DFT results

Ga2AlBN4 (P3m1, trigonal) by DFT (PBEsol) -> mh* (harmonic average over directions) 0.613 m0
bismuth gallium oxide (BiGaO3) (C2/m, monoclinic) by DFT (PBE) -> mh* (harmonic average over directions) 1.901 m0
InAlN2 (Cm), +1.6% biaxial strain in the (001) plane, other dimensions held by DFT (PBE) -> mh* (harmonic average over directions) 0.476 m0
GeSi11 (Cm, monoclinic), in the unit cell of SnSi11 by DFT (PBE) -> mh* (harmonic average over directions) 0.197 m0
HfSiC2 (P3m1, trigonal) by optB88-vdW -> mh* (harmonic average over directions) 1.369 m0
Y3BiO4Se2 (Amm2, orthorhombic) by DFT (LDA) -> mh* (harmonic average over directions) 0.553 m0
ordered Hf0.5Zr0.5O2 (Pc, monoclinic), under biaxial strain of -4.5% in the (001) plane, other dimensions fixed by BLYP (remark: doubtful) -> mh* (harmonic average over directions) 1.287 m0
hafnium tungsten oxide (HfWO5) (I4mm, tetragonal), P = 6 GPa by DFT (PBEsol) (remark: doubtful) -> mh* (harmonic average over directions) 1.500 m0
Ga3PAs2 (I-4m2, tetragonal) by PW91 -> mh* (harmonic average over directions) 0.089 m0
bismuth scandium aluminum oxide (Bi2ScAlO6) (R3, rhombohedral) by PBE+U (remark: doubtful) -> mh* (harmonic average over directions) 2.190 m0
Ga3AlP3As (Cm, monoclinic), ε_[010] = +1.5%, uniaxial by WC -> mh* (harmonic average over directions) 0.190 m0, total energy per atom referenced to zero strain 1.776 meV atom⁻¹, tension-positive uniaxial stress 1.816 GPa
WSSe, sheet, +3.2% biaxial strain in its plane by PW91 -> mh* (harmonic average over directions) 1.625 m0
WMo3S4Se4 (P3m1, trigonal) by PBE+D3(BJ) -> mh* (harmonic average over directions) 0.909 m0
SnPbO2 (Cmc21) by rev-vdW-DF2 -> mh* (harmonic average over directions) 1.393 m0
CaV2O6 (C2/m), at 6 GPa by DFT (PBE) -> mh* (harmonic average over directions) 1.985 m0
scandium indium gallium oxide (ScInGa2O6) (R3, rhombohedral), ε_[1-100] = -2.4%, uniaxial by DFT (PBEsol) (remark: doubtful) -> mh* (harmonic average over directions) 1.868 m0
ZrHf2S4Se2 (P3m1, trigonal), under biaxial strain of -0.5% in the (0001) plane by PBE+D3(BJ) -> mh* (harmonic average over directions) 0.300 m0, total energy per atom referenced to zero strain 0.645 meV atom⁻¹, half-trace of the in-plane stress tensor (compression negative) -0.801 GPa
polar orthorhombic zirconium oxide, under biaxial strain of +1% in the (100) plane by DFT (LDA) -> mh* (harmonic average over directions) 1.741 m0
rock-salt rubidium bromide, P = 1 GPa by DFT (r2SCAN) -> mh* (harmonic average over directions) 1.389 m0, temperature of fusion (T_fus) 1070 K; vs experiment: RbBr (face-centred cubic, Fm-3m) at ambient pressure: melting point 693 °C
hafnium dioxide (P42/nmc, tetragonal), under biaxial strain of -1.2% in the (100) plane by GLLB-SC (remark: doubtful) -> mh* (harmonic average over directions) 1.230 m0
ZrTiO4 (Cm), -0.8% uniaxial strain along [010] by DFT (PBEsol) (remark: doubtful) -> mh* (harmonic average over directions) 4.677 m0
2H-molybdenum(IV) telluride (P63/mmc, hexagonal), P = 0.5 GPa by rev-vdW-DF2 -> mh* (harmonic average over directions) 1.480 m0
magnesium titanium nitride (MgTiN2) (P3m1, trigonal), P = 12 GPa by DFT (PBEsol) -> mh* (harmonic average over directions) 0.587 m0
PbSiN2 (P3m1, trigonal), under biaxial strain of -1% in the (0001) plane by DFT (LDA) -> mh* (harmonic average over directions) 0.400 m0